{"compound": "Hf3Nb3Sn2", "space_group": "R32", "method": "r2SCAN", "formation energy [eV per atom]": -0.21}
{"compound": "Ca2FeN2", "space_group": "C2/m", "method": "r2SCAN", "formation energy [eV per atom]": -0.90}